## Ba2ZrSnO6 (Fm-3m)
r2SCAN+D3(BJ)-ATM results
V/N: 14.4 Å³/atom

## MgAg2TiSe4 (I-4), +1.5% [110]/[001] shear strain
hybrid DFT (HSE06) results
calculated VBM–CBM gap: 2.00 eV

## V4CrFe3 (C2)
DFT-LDA results
remark: doubtful: it includes the strain energy of another functional's geometry
formation energy per atom: -0.17 eV atom⁻¹

## CdHg2Zn2Se5 (I-4m2)
PET-OMat-S (machine-learned potential) results
c44: 26.14 GPa
Voigt-Reuss-Hill Poisson ratio ν_VRH: 0.325
polycrystalline longitudinal sound velocity: 3.394 km/s
polycrystalline shear wave velocity: 1.727 km/s
Debye characteristic temperature from elastic data: 190.6 K

## Pb5ZnSe6 (C2/m)
DFT (PBEsol) results
VRH shear modulus G: 19.48 GPa
aggregate Young's modulus Y (VRH): 51.92 GPa
Voigt-Reuss-Hill Poisson ratio ν_VRH: 0.333
polycrystalline longitudinal sound velocity: 3.084 km/s
polycrystalline shear wave velocity: 1.545 km/s

## Fe4Ag5 (I4/mmm)
DFT (PBEsol) results
remark: without LO-TO splitting
top zone-centre optical mode: 270 cm⁻¹

## ilmenite-type LiNbO3 (R-3), +4.5% [1-100]/[11-20] shear strain
PET-OMat-S (machine-learned potential) results
ΔE vs. the undeformed cell: 3.603 meV/atom
τ: 2.196 GPa

## WPd2 (Immm)
SevenNet-0 (machine-learned potential) results
formation energy per atom: -0.09 eV atom⁻¹